Relaxed structures from a DFT study of these cases:
- N on O's site with added H near the interface of amorphous Al2O3 on amorphous InGaZnO4
- N on O's site near the interface of amorphous Al2O3 on amorphous InGaZnO4

They can include metastable forms and reference structures, such as a clean host or a free molecule. Learned potentials proposed many of the starting structures, and made any amorphous part.

A periodic cell (Al52Ga20HIn20NO157Zn20, charge +2), relaxed in r2SCAN:
271
Lattice="11 0 0 0 11 0 0 0 25.6374" pbc="T T T"
Ga 8.308 3.738 0.286
O 7.564 9.478 0.256
O 0.281 9.928 0.261
In 2.583 3.963 0.469
Zn 3.525 0.534 0.641
Zn 6.937 0.25 0.671
O 5.716 7.201 0.685
Ga 5.706 5.307 1.042
In 9.414 9.097 1.04
O 8.985 5.305 1.098
In 10.943 6.158 1.099
In 3.595 7.517 1.071
O 1.406 7.72 1.133
O 5.846 3.185 1.19
O 3.856 5.381 1.357
O 3.112 2.206 1.626
O 9.078 2.638 1.592
Zn 10.978 2.912 1.605
O 3.348 9.821 1.599
O 0.44 0.998 1.749
Zn 1.467 9.629 1.843
O 0.91 4.501 2.148
O 5.87 0.23 2.475
O 9.654 7.548 2.53
O 8.814 10.607 2.484
Ga 5.755 2.089 2.594
O 6.414 5.519 2.833
Zn 8.484 5.822 2.936
Ga 10.396 0.327 3.079
O 4.369 7.755 3.106
Ga 2.804 2.013 3.397
Zn 8.818 2.921 3.45
O 0.416 9.751 3.511
In 4.26 9.907 3.483
O 1.087 6.778 3.73
O 7.131 2.158 3.864
O 4.564 2.67 3.921
Zn 4.933 4.645 3.857
Ga 1.294 4.93 3.907
Ga 10.735 8.007 3.964
In 7.468 0.025 4.14
O 2.913 0.379 4.176
O 1.585 3.011 4.322
O 9.41 4.532 4.269
Zn 2.915 7.138 4.281
In 6.022 7.154 4.287
O 10.04 1.461 4.49
O 3.179 5.187 4.505
O 6.083 9.348 4.564
O 7.941 6.913 4.984
Zn 1.617 10.193 5.049
O 3.01 8.865 5.128
O 6.246 4.346 5.426
Ga 5.808 2.522 5.51
Zn 10.93 3.033 5.544
H 6.028 9.421 5.528
O 8.735 10.099 5.534
O 0.78 4.901 5.837
O 10.643 8.134 5.77
O 6.436 0.834 5.912
In 8.311 5.007 5.962
In 2.63 3.872 6.149
O 5.013 6.852 6.128
In 9.816 0.546 6.542
In 8.68 8.248 6.619
Zn 0.283 6.532 6.718
N 4.305 2.623 6.781
O 0.83 10.701 6.751
O 9.7 2.632 7.038
In 3.804 8.288 6.986
O 1.444 2.446 7.143
Zn 2.612 0.867 7.272
Zn 5.702 5.391 7.296
O 9.405 6.293 7.383
O 4.083 10.423 7.361
O 4.208 4.089 7.575
O 1.722 7.65 7.611
O 6.935 8.785 7.686
In 6.371 10.85 7.738
O 7.436 4.409 7.787
Ga 0.765 9.248 7.918
O 8.444 0.406 8.169
In 8.101 2.553 8.569
O 10.051 9.001 8.596
Ga 4.452 2.482 8.744
O 6.141 1.792 8.804
In 0.243 3.018 8.801
Zn 8.584 5.478 9.027
O 4.159 8.3 9.068
O 3.297 1.061 9.237
O 5.752 6.059 9.179
Ga 3.863 10.159 9.308
O 10.996 1.039 9.438
O 1.895 9.695 9.377
Zn 2.186 7.591 9.624
In 6.278 8.087 9.611
O 9.454 3.797 9.668
O 5.734 10.304 9.802
O 1.671 3.929 9.972
In 9.395 10.927 10.033
Ga 9.921 7.882 10.14
Zn 1.601 0.401 10.241
O 8.236 7.05 10.181
O 4.42 3.468 10.328
O 0.415 6.887 10.348
Ga 4.679 5.3 10.448
O 8.132 1.494 10.62
Zn 6.252 1.066 10.686
O 3.174 6.432 10.792
Ga 2.789 3.028 11.209
O 9.746 9.343 11.303
In 1.159 5.347 11.621
O 2.138 1.413 11.72
In 9.193 2.848 11.805
O 3.37 9.409 11.798
O 5.444 5.94 12.037
Zn 7.537 6.306 12.018
Ga 4.221 7.542 11.985
O 5.882 8.491 11.979
O 5.21 1.215 12.246
O 10.979 3.67 12.279
O 8.124 4.556 12.394
O 2.837 4.278 12.516
Zn 4.952 10.327 12.512
O 10.116 1.036 12.755
Ga 0.922 1.265 13.084
Ga 9.801 8.962 13.132
O 8.303 7.775 13.207
Ga 2.282 9.131 13.326
O 0.546 8.29 13.404
Zn 4.328 4.895 13.483
O 3.253 7.388 13.503
O 0.558 5.642 13.642
Ga 5.931 2.045 13.693
O 7.792 2.191 13.73
Ga 6.694 8.45 13.788
O 1.546 10.759 13.92
O 5.874 3.849 13.996
Al 0.072 4.016 14.092
Al 7.746 4.083 14.06
O 6.248 10.209 14.079
O 1 2.529 14.348
O 9.493 9.947 14.628
Al 0.642 7.01 14.658
In 9.303 1.075 14.803
O 9.429 3.804 14.838
O 7.468 5.61 15.027
O 3.158 9.27 15.089
O 5.737 7.631 15.229
O 4.134 5.726 15.339
Al 3.658 7.54 15.331
O 5.317 1.471 15.376
O 10.21 7.263 15.63
O 1.985 6.808 15.735
Al 1.985 10.459 15.664
Al 6.179 10.951 15.689
O 3.081 3.436 15.825
Al 5.835 5.724 15.837
Al 1.42 2.545 16.092
O 0.667 4.294 16.061
Al 2.452 5.08 16.087
Al 8.644 6.515 16.056
Al 9.842 8.998 16.12
O 7.821 0.333 16.227
O 2.272 1.028 16.31
Al 4.598 2.786 16.417
O 8.184 8.268 16.359
O 0.502 9.678 16.362
O 10.538 1.889 16.473
Al 9.813 3.587 16.669
O 5.753 4.125 16.764
O 5.535 9.769 16.809
Al 6.52 8.242 16.947
O 8.074 2.822 17.24
O 8.926 5.159 17.191
O 3.962 7.683 17.297
O 6.653 6.413 17.372
Al 7.281 4.336 17.628
O 2.743 10.185 17.691
Al 7.896 1.17 17.784
O 4.303 1.966 17.935
O 2.519 5.234 17.856
Al 4.198 9.326 17.861
Al 2.645 1.08 18.147
O 1.544 2.604 18.058
Al 1.002 9.603 18.074
Al 2.737 6.895 18.344
O 10.321 3.532 18.495
O 10.175 9.11 18.506
Al 10.886 1.805 18.635
Al 1.16 4.324 18.649
O 1.38 7.973 18.578
O 6.483 0.553 18.656
O 6.746 8.519 18.727
O 0.876 0.221 18.825
O 9.325 0.827 18.754
O 0.125 5.766 18.898
Al 9.461 5.065 19.209
Al 7.208 6.804 19.155
O 7.467 4.759 19.336
O 8.947 6.854 19.326
Al 10.697 7.457 19.27
Al 5.119 1.538 19.477
O 4.556 9.365 19.645
Al 9.477 10.307 19.639
Al 6.385 9.991 19.797
O 3.344 0.911 19.893
O 3.468 6.753 19.951
O 1.891 4.254 20.347
O 0.448 1.929 20.44
O 5.961 6.41 20.368
O 5.986 2.824 20.467
O 7.998 10.19 20.514
Al 0.974 0.213 20.708
Al 4.85 7.783 20.745
Al 6.162 4.644 20.791
O 5.574 0.372 20.894
O 9.766 4.731 20.941
O 2.078 9.778 20.86
Al 3.764 10.496 20.95
O 0.103 7.5 21.005
Al 2.957 5.489 21.065
O 10.452 10.363 21.067
Al 1.304 3.007 21.469
O 6.199 8.8 21.481
O 4.388 4.597 21.659
Al 6.601 1.676 21.813
Al 0.057 5.798 21.802
Al 1.67 8.184 21.767
O 3.618 8.24 22.017
Al 7.6 9.628 22.138
O 8.268 2.348 22.245
O 1.822 6.291 22.157
O 7.195 4.857 22.314
Al 8.881 4.189 22.382
O 0.987 0.488 22.529
O 2.695 2.467 22.506
O 0.426 3.973 22.624
O 3.873 10.941 22.771
Al 4.151 3.373 22.916
Al 10.613 10.245 22.856
O 7.017 0.12 23.029
O 9.066 9.084 22.996
O 5.608 2.381 23.145
O 9.805 5.939 23.107
Al 2.464 0.859 23.293
O 0.777 8.875 23.279
Al 4.158 7.925 23.638
Al 6.593 5.763 23.714
O 5.041 6.454 23.672
Al 5.364 10.842 23.739
Al 9.29 7.468 23.754
Al 8.684 1.694 23.856
O 9.998 0.528 24.197
O 9.312 3.535 24.21
O 7.599 7.161 24.216
Al 0.099 3.942 24.313
O 5.373 9.139 24.26
O 4.074 3.484 24.693
O 2.846 8.073 24.779
O 2.135 0.534 24.954
Al 5.714 2.634 25.03
Al 1.063 8.419 25.005
O 6.695 4.604 25.115
O 7.502 1.948 25.185
O 1.015 5.155 25.189
O 10.279 7.681 25.227
Al 6.561 8.22 25.2
O 5.21 0.794 25.265
O 0.593 2.591 25.343
Al 0.435 0.757 25.491

A periodic cell (Al52Ga20HIn20NO157Zn20, charge +3, net moment 1 μB), relaxed in r2SCAN:
271
Lattice="11 0 0 0 11 0 0 0 25.6374" pbc="T T T"
Ga 8.249 3.696 0.291
O 7.53 9.504 0.252
O 0.258 9.941 0.253
In 2.543 3.935 0.469
Zn 6.87 0.277 0.63
Zn 3.521 0.52 0.635
O 5.702 7.197 0.675
In 3.568 7.494 1.03
In 9.386 9.105 0.997
O 8.992 5.221 1.127
Ga 5.675 5.308 1.054
In 10.916 6.153 1.064
O 1.375 7.715 1.107
O 5.877 3.193 1.243
O 3.822 5.359 1.335
O 8.973 2.558 1.625
Zn 10.854 2.914 1.599
O 3.331 9.813 1.575
O 3.195 2.197 1.682
O 0.418 1.02 1.762
Zn 1.46 9.62 1.815
O 0.884 4.448 2.109
O 5.822 0.283 2.377
O 9.614 7.53 2.46
Ga 5.595 2.088 2.626
O 8.822 10.511 2.566
O 6.394 5.547 2.838
Zn 8.438 5.821 2.916
O 4.303 7.675 3.046
Ga 10.384 0.317 3.08
Ga 2.726 1.978 3.416
Zn 8.598 2.803 3.447
In 4.258 9.85 3.447
O 0.41 9.741 3.48
O 1.013 6.743 3.662
Ga 1.263 4.912 3.839
Zn 4.926 4.743 3.91
Ga 10.698 8.001 3.877
O 4.478 2.714 4.035
O 6.995 1.973 4.056
In 7.361 10.833 4.079
O 2.914 0.353 4.175
Zn 2.847 7.118 4.175
In 6.065 7.301 4.217
O 9.336 4.364 4.27
O 1.513 2.983 4.355
O 6.009 9.353 4.447
O 9.993 1.382 4.532
O 3.112 5.175 4.47
O 8.003 6.899 4.892
Zn 1.614 10.161 5.017
O 2.954 8.805 5.057
Zn 10.673 3.156 5.341
O 6.283 4.328 5.394
Ga 5.753 2.553 5.505
O 10.595 8.204 5.675
O 0.675 4.924 5.77
In 8.281 5.032 5.932
O 8.385 10.295 5.889
O 5.086 6.82 6.046
O 5.877 0.727 6.064
In 2.485 3.939 6.105
H 4.998 0.305 6.297
In 9.925 0.547 6.602
In 8.716 8.204 6.606
Zn 0.282 6.59 6.662
O 0.852 10.655 6.747
In 3.861 8.264 6.85
O 9.91 2.629 7.091
N 4.588 2.995 7.149
O 3.958 10.397 7.231
O 1.797 2.458 7.315
O 4.172 4.298 7.308
Zn 5.788 5.516 7.309
O 9.427 6.245 7.318
Zn 2.505 0.715 7.39
O 1.765 7.608 7.538
In 6.884 10.683 7.71
O 7.472 4.375 7.781
O 7.045 8.606 7.751
Ga 0.814 9.198 7.934
O 8.74 0.448 8.367
O 10.109 8.846 8.487
In 8.21 2.565 8.62
O 6.316 1.624 8.758
In 0.362 2.996 8.818
Ga 4.628 2.28 8.911
O 4.256 8.242 8.938
Zn 8.649 5.482 9.002
O 5.841 6.006 9.204
Ga 4.034 10.08 9.15
O 3.473 0.908 9.305
O 1.989 9.628 9.341
O 0.276 1.007 9.469
Zn 2.248 7.546 9.555
O 9.557 3.825 9.678
In 6.351 8.026 9.661
O 5.892 10.202 9.691
O 1.699 4.006 10.001
Ga 9.964 7.907 10.107
O 8.305 7.015 10.203
O 4.443 3.466 10.293
Zn 1.839 0.257 10.364
O 0.471 6.918 10.359
In 9.677 0.19 10.453
Ga 4.723 5.297 10.455
Zn 6.408 0.861 10.677
O 8.162 1.623 10.673
O 3.243 6.453 10.766
Ga 2.798 3.089 11.211
O 9.767 9.324 11.309
In 1.175 5.404 11.661
O 2.259 1.448 11.755
In 9.23 2.99 11.809
O 3.364 9.424 11.817
O 5.478 5.939 12.046
Zn 7.567 6.353 12.039
Ga 4.239 7.543 11.999
O 5.888 8.499 11.991
O 5.33 1.17 12.195
O 0.053 3.668 12.319
O 10.197 0.983 12.473
O 2.868 4.325 12.525
O 8.169 4.628 12.451
Zn 4.908 10.336 12.57
Ga 0.954 1.27 13.027
Ga 9.812 8.958 13.147
O 8.305 7.806 13.237
Ga 2.272 9.113 13.331
O 0.543 8.287 13.434
Zn 4.383 4.885 13.495
O 3.249 7.38 13.498
Ga 6.015 2.007 13.66
O 7.887 2.186 13.719
O 0.526 5.661 13.665
Ga 6.693 8.468 13.814
O 1.542 10.763 13.889
O 5.922 3.808 13.96
Al 0.072 4.031 14.14
Al 7.757 4.109 14.091
O 6.245 10.224 14.095
O 0.828 2.428 14.384
O 9.518 10 14.622
Al 0.622 7.019 14.7
In 9.335 1.099 14.853
O 9.42 3.828 14.875
O 7.451 5.636 15.04
O 3.151 9.275 15.079
O 5.717 7.649 15.237
O 5.342 1.486 15.346
O 4.139 5.726 15.331
Al 3.656 7.547 15.331
Al 1.979 10.472 15.643
O 1.989 6.809 15.741
O 10.195 7.291 15.671
Al 6.181 10.966 15.707
O 3.07 3.428 15.774
Al 5.827 5.76 15.861
O 0.682 4.293 16.018
Al 1.405 2.543 16.097
Al 2.461 5.078 16.076
Al 8.621 6.544 16.081
O 7.826 0.345 16.242
Al 9.829 9.036 16.153
O 2.266 1.036 16.294
O 8.155 8.309 16.335
O 0.502 9.702 16.346
Al 4.597 2.793 16.385
O 10.513 1.9 16.526
Al 9.777 3.596 16.699
O 5.741 4.144 16.753
O 5.519 9.788 16.814
Al 6.506 8.27 16.959
O 8.907 5.175 17.203
O 8.053 2.839 17.255
O 3.954 7.691 17.294
O 6.653 6.44 17.377
Al 7.256 4.351 17.642
O 2.736 10.202 17.682
Al 7.882 1.185 17.801
O 2.513 5.233 17.845
O 4.297 1.978 17.907
Al 4.182 9.335 17.864
O 1.537 2.619 18.044
Al 2.64 1.093 18.135
Al 1 9.624 18.058
Al 2.718 6.901 18.332
O 10.317 3.551 18.499
O 10.151 9.131 18.458
Al 10.872 1.816 18.632
O 1.365 7.992 18.56
O 6.463 0.568 18.653
Al 1.154 4.335 18.656
O 6.734 8.539 18.733
O 0.864 0.235 18.815
O 9.308 0.843 18.768
O 0.118 5.784 18.879
Al 9.45 5.09 19.203
Al 7.197 6.824 19.168
O 7.449 4.788 19.342
O 8.939 6.88 19.313
Al 10.69 7.474 19.25
Al 5.103 1.561 19.464
O 4.539 9.383 19.643
Al 9.46 10.312 19.628
Al 6.366 10.011 19.801
O 3.337 0.935 19.874
O 3.445 6.765 19.943
O 0.436 1.94 20.432
O 1.871 4.268 20.351
O 5.942 6.433 20.372
O 5.965 2.85 20.451
O 7.983 10.199 20.508
Al 0.954 0.224 20.701
Al 4.826 7.801 20.74
Al 6.139 4.667 20.797
O 2.065 9.798 20.85
O 5.558 0.398 20.891
O 9.75 4.755 20.93
Al 3.746 10.522 20.937
O 0.09 7.517 20.986
Al 2.937 5.506 21.066
O 10.439 10.361 21.052
Al 1.279 3.018 21.47
O 6.173 8.827 21.483
O 4.366 4.616 21.663
Al 6.579 1.709 21.801
Al 0.036 5.816 21.793
Al 1.654 8.199 21.756
O 3.592 8.245 22.008
Al 7.581 9.649 22.133
O 8.251 2.368 22.228
O 1.795 6.301 22.155
O 7.178 4.873 22.316
Al 8.868 4.206 22.376
O 0.964 0.5 22.525
O 2.67 2.484 22.509
O 0.381 3.969 22.621
Al 10.592 10.255 22.845
O 3.847 10.955 22.757
Al 4.124 3.392 22.919
O 7.007 0.145 23.026
O 9.043 9.097 22.99
O 5.59 2.415 23.133
O 9.782 5.946 23.097
Al 2.442 0.873 23.29
O 0.756 8.888 23.265
Al 4.141 7.938 23.626
Al 6.569 5.767 23.721
O 5.021 6.468 23.672
Al 9.262 7.475 23.735
Al 5.342 10.857 23.714
Al 8.65 1.694 23.833
O 9.973 0.54 24.193
O 9.28 3.537 24.22
O 7.581 7.165 24.224
Al 0.063 3.947 24.311
O 5.352 9.155 24.252
O 4.044 3.479 24.702
O 2.822 8.085 24.76
O 2.116 0.571 24.96
Al 5.688 2.656 25.026
Al 1.039 8.421 24.985
O 6.651 4.594 25.118
O 5.171 0.821 25.227
O 7.468 1.958 25.165
O 0.995 5.158 25.172
O 10.255 7.686 25.205
Al 6.535 8.232 25.196
O 0.556 2.607 25.366
Al 0.412 0.768 25.485

A periodic cell (Al52Ga20HIn20NO157Zn20, charge +2), relaxed in r2SCAN:
271
Lattice="11 0 0 0 11 0 0 0 25.6374" pbc="T T T"
Ga 8.331 3.681 0.235
O 7.575 9.493 0.255
O 0.238 10.045 0.284
In 2.624 3.935 0.529
Zn 3.544 0.426 0.58
Zn 6.876 0.253 0.684
O 5.708 7.195 0.688
O 9.036 5.212 1.139
Ga 5.71 5.298 1.093
In 3.577 7.514 1.091
O 1.359 7.736 1.119
In 9.404 9.081 1.104
O 5.784 3.177 1.197
In 10.981 6.095 1.152
O 3.852 5.391 1.346
O 3.188 2.115 1.602
O 9.017 2.541 1.577
Zn 10.902 2.802 1.599
O 3.304 9.748 1.565
Zn 1.429 9.667 1.859
O 0.964 4.352 2.147
O 5.673 0.216 2.27
O 0.663 1.077 2.279
Ga 5.424 2.011 2.515
O 9.665 7.483 2.534
O 8.85 10.573 2.555
O 6.429 5.543 2.87
Zn 8.467 5.769 2.951
Ga 2.242 1.733 3.147
O 4.36 7.687 3.119
Ga 10.385 0.247 3.303
Zn 8.633 2.801 3.411
In 4.314 9.845 3.435
O 0.409 9.642 3.545
O 1.101 6.636 3.649
O 6.916 1.978 3.776
O 4.256 2.731 3.831
Ga 1.394 4.798 3.927
Zn 5.015 4.713 3.978
Ga 10.767 7.878 3.978
O 2.88 0.28 4.092
O 9.344 4.349 4.31
Zn 2.914 7.073 4.296
In 6.107 7.35 4.336
In 7.515 10.876 4.261
O 1.51 2.901 4.375
O 3.217 5.14 4.541
O 6.056 9.448 4.524
O 9.829 1.418 4.601
O 8.034 6.906 4.96
Zn 1.651 10.075 5.061
H 3.966 1.322 5.163
N 4.344 2.277 5.234
O 3.043 8.776 5.169
Zn 10.767 3.102 5.432
O 6.34 4.266 5.433
Ga 6.236 2.45 5.509
O 8.892 9.993 5.601
O 10.768 7.998 5.778
O 0.872 4.787 5.884
In 8.321 5.052 5.984
O 5.13 6.751 6.137
O 7.097 1.012 6.184
In 2.786 3.706 6.152
In 9.806 0.498 6.696
Zn 0.404 6.418 6.749
In 8.813 8.192 6.696
O 0.866 10.624 6.755
In 3.992 8.266 6.956
O 9.886 2.581 7.14
O 1.758 2.339 7.312
Zn 2.563 0.626 7.403
Zn 5.658 5.273 7.386
O 9.479 6.211 7.395
O 4.22 10.418 7.351
O 1.85 7.568 7.621
O 4.187 4.001 7.668
O 7.475 4.368 7.796
O 7.053 8.732 7.76
In 6.509 10.779 7.774
Ga 0.847 9.135 7.886
O 8.548 0.357 8.422
O 10.149 8.838 8.508
In 8.129 2.518 8.561
O 6.07 1.817 8.67
Ga 4.408 2.61 8.814
In 0.352 2.997 8.781
Zn 8.618 5.458 9.041
O 4.271 8.271 9.059
O 5.875 6.02 9.246
O 3.421 1.055 9.256
O 2.01 9.71 9.302
Ga 3.974 10.128 9.304
O 0.075 1.04 9.492
Zn 2.285 7.523 9.582
In 6.378 8.063 9.643
O 9.526 3.799 9.664
O 5.807 10.306 9.84
O 1.701 3.953 10.034
Ga 9.986 7.91 10.126
Zn 1.711 0.399 10.217
O 8.319 7.031 10.218
In 9.468 0.174 10.431
O 0.495 6.934 10.4
O 4.485 3.466 10.476
Ga 4.756 5.301 10.482
Zn 6.164 1.155 10.602
O 8.013 1.692 10.652
O 3.243 6.411 10.809
Ga 2.806 3.074 11.283
O 9.755 9.335 11.319
O 2.196 1.426 11.725
In 9.199 3.016 11.731
In 1.166 5.373 11.657
O 3.418 9.396 11.779
Zn 7.571 6.368 12.038
Ga 4.262 7.538 11.995
O 5.932 8.478 12.006
O 5.478 5.944 12.097
O 5.233 1.203 12.247
O 0.026 3.634 12.325
O 10.094 0.986 12.481
O 8.157 4.635 12.46
Zn 5.017 10.317 12.469
O 2.788 4.284 12.633
Ga 0.875 1.272 12.969
Ga 9.824 8.97 13.151
O 8.335 7.79 13.272
Ga 2.295 9.128 13.28
O 0.56 8.294 13.416
Zn 4.36 4.887 13.484
O 3.257 7.396 13.494
Ga 5.983 2.021 13.674
O 7.846 2.2 13.739
O 0.463 5.658 13.652
Ga 6.716 8.459 13.823
O 1.519 10.765 13.825
O 5.894 3.822 14.001
Al 0.045 4.015 14.131
Al 7.744 4.097 14.091
O 6.281 10.219 14.086
O 0.746 2.374 14.39
O 9.531 10 14.638
Al 0.627 7.022 14.669
In 9.34 1.112 14.805
O 9.403 3.824 14.892
O 7.452 5.627 15.051
O 3.14 9.29 15.065
O 5.722 7.643 15.241
O 4.129 5.73 15.336
Al 3.645 7.555 15.316
O 5.338 1.476 15.361
Al 1.948 10.489 15.559
O 1.983 6.803 15.722
O 10.22 7.299 15.67
Al 6.199 10.964 15.689
O 3.058 3.415 15.762
Al 5.82 5.755 15.851
O 0.683 4.282 16.003
Al 8.653 6.536 16.044
Al 1.387 2.533 16.084
Al 2.458 5.072 16.057
O 7.838 0.362 16.229
Al 9.841 9.035 16.171
O 2.243 1.02 16.28
O 8.164 8.287 16.33
O 0.523 9.705 16.324
Al 4.598 2.801 16.365
O 10.5 1.902 16.558
Al 9.761 3.598 16.709
O 5.732 4.149 16.766
O 5.539 9.784 16.803
Al 6.514 8.255 16.945
O 8.916 5.195 17.21
O 8.045 2.866 17.276
O 3.947 7.701 17.284
O 6.632 6.429 17.395
Al 7.252 4.392 17.642
O 2.761 10.218 17.719
Al 7.888 1.202 17.779
O 2.507 5.234 17.831
Al 4.198 9.341 17.846
O 4.287 1.98 17.881
O 1.54 2.613 18.04
Al 1.03 9.63 18.023
Al 2.645 1.088 18.112
Al 2.717 6.903 18.316
O 10.144 9.121 18.391
O 10.322 3.556 18.511
O 1.367 7.999 18.544
O 6.469 0.575 18.633
Al 10.871 1.812 18.608
Al 1.153 4.332 18.644
O 6.754 8.547 18.72
O 0.858 0.225 18.805
O 9.3 0.847 18.765
O 0.122 5.783 18.885
Al 9.457 5.091 19.233
Al 7.213 6.836 19.164
Al 10.705 7.475 19.243
O 8.954 6.89 19.349
Al 5.103 1.574 19.42
O 7.465 4.812 19.352
O 4.564 9.389 19.636
Al 9.466 10.297 19.573
Al 6.386 10.024 19.776
O 3.361 0.938 19.859
O 3.442 6.773 19.932
O 1.875 4.264 20.337
O 0.447 1.921 20.433
O 5.944 2.897 20.384
O 5.951 6.459 20.371
O 8.006 10.171 20.488
Al 0.965 0.211 20.684
Al 4.824 7.806 20.742
Al 6.145 4.702 20.794
O 5.61 0.433 20.877
O 2.095 9.8 20.861
Al 3.771 10.524 20.9
O 9.764 4.727 20.959
O 0.135 7.518 20.973
O 10.467 10.313 20.985
Al 2.939 5.504 21.05
Al 1.285 3.019 21.457
O 6.156 8.85 21.483
O 4.37 4.62 21.644
Al 6.544 1.798 21.711
Al 0.045 5.816 21.81
Al 1.69 8.174 21.762
O 3.602 8.206 22.027
Al 7.603 9.592 22.1
O 8.213 2.331 22.208
O 1.809 6.281 22.16
O 7.183 4.863 22.316
O 2.699 2.447 22.45
Al 8.871 4.173 22.415
O 0.962 0.453 22.545
O 0.425 3.942 22.649
Al 10.569 10.135 22.748
O 3.907 10.919 22.705
Al 4.123 3.396 22.902
O 9.056 9.007 22.915
O 7.093 0.094 23.07
O 5.594 2.413 23.095
O 9.817 5.981 23.092
Al 2.502 0.836 23.211
O 0.768 8.857 23.276
Al 8.413 1.377 23.715
Al 6.59 5.744 23.746
O 5.037 6.429 23.666
Al 4.15 7.893 23.651
Al 5.377 10.814 23.699
Al 9.275 7.454 23.787
O 9.883 0.397 24.004
O 9.269 3.629 24.189
O 7.59 7.149 24.249
Al 0.05 3.851 24.331
O 5.372 9.123 24.251
O 4.044 3.477 24.671
O 2.825 8.051 24.776
O 2.154 0.52 24.869
Al 5.691 2.649 25.02
Al 1.044 8.413 25.017
Al 0.386 0.662 25.062
O 7.469 1.915 25.142
O 6.684 4.578 25.136
O 5.176 0.801 25.17
O 1 5.014 25.236
O 10.268 7.715 25.248
Al 6.56 8.225 25.226
O 0.393 2.411 25.336
